DFT results

monoclinic ordered Sn0.25Ge0.75Se in P2_1/m, 2D form, 1 layer / HSE06 hybrid DFT / calculated electronic band gap: 1.51 eV